Calculated properties

CdHg5Se2Te4 (Cm, No. 8), neutral Hg_Se defect (next to 4 Hg), 36-atom supercell / HSE06 / computed largest gap near E_F 0.553 eV / computed energy separation between the highest filled and lowest empty states 0.000 eV
K2SCl6 (Fm-3m, No. 225) / HSE06 / computed largest gap near E_F 2.733 eV / computed energy separation between the highest filled and lowest empty states 2.733 eV
SrInP (strontium indium phosphide) (P3m1, No. 156), neutral V_Sr defect, 27-atom supercell / HSE06 / computed largest gap near E_F 0.622 eV / computed energy separation between the highest filled and lowest empty states 0.000 eV
Y2In3Al3N8 (yttrium indium aluminum nitride) (P-4, No. 81) / r2SCAN+SOC / computed largest gap near E_F 1.548 eV / computed energy separation between the highest filled and lowest empty states 1.548 eV
Cd2SeTe (Pmm2), neutral Te vacancy (site 1 of 3), 24-atom cell / rVV10 / computed largest gap near E_F 0.525 eV / computed energy separation between the highest filled and lowest empty states 0.525 eV
zinc aluminate spinel (Fd-3m, No. 227) / HSE06 / computed largest gap near E_F 5.989 eV / computed energy separation between the highest filled and lowest empty states 5.989 eV
Tl2PtCl5Br (I4mm, No. 107), neutral H_i defect, 36-atom supercell / GAM / computed largest gap near E_F 0.540 eV / computed energy separation between the highest filled and lowest empty states 0.540 eV
KH3O2 (P21/c), Cs substituting for K, 1 in 8 / HSE06 / computed largest gap near E_F 5.986 eV / computed energy separation between the highest filled and lowest empty states 5.986 eV
Ga3Al5As7Sb (Cm), neutral Al-on-As antisite (site 6 of 7), 32-atom cell / HSE06 (remark: doubtful: the moment doesn't fit the electron count, so bands are partly filled on this k-mesh) / computed largest gap near E_F 0.557 eV / computed energy separation between the highest filled and lowest empty states 0.000 eV / net spin magnetic moment per cell 1 Bohr magnetons / largest single-site spin moment (m_max) 0.078 Bohr magnetons
stannite Cu2CdSiTe4 / HSEsol / computed largest gap near E_F 1.322 eV / computed energy separation between the highest filled and lowest empty states 1.322 eV
KFeTi2O6 (C2/c), F substituting for O (site 3 of 3), 1 in 24 / HISS (remark: not the ground state; doubtful) / computed largest gap near E_F 2.346 eV
CsFeGaF6 (cesium iron gallium fluoride) (P312, No. 149), neutral O_i defect, 27-atom supercell / CAM-B3LYP (remark: doubtful) / computed largest gap near E_F 2.420 eV
Li2PdBr6 (lithium palladium bromide) (P-31m, No. 162), neutral V_Br defect, 27-atom supercell / rVV10 / computed largest gap near E_F 0.388 eV / computed energy separation between the highest filled and lowest empty states 0.388 eV
K2Mg2AsBi (P4mm, No. 99) / DD-r2SCANH / computed largest gap near E_F 1.685 eV / computed energy separation between the highest filled and lowest empty states 1.685 eV
Na2Li2HfO4 (C2/m) / HSE06 / computed largest gap near E_F 4.921 eV / computed energy separation between the highest filled and lowest empty states 4.921 eV
ordered Cs0.5Na0.5C (Pbcm, No. 57), Si_C defect (5-fold site), substitution level 1/16 / DD-RSH-CAM / computed largest gap near E_F 5.148 eV / computed energy separation between the highest filled and lowest empty states 5.148 eV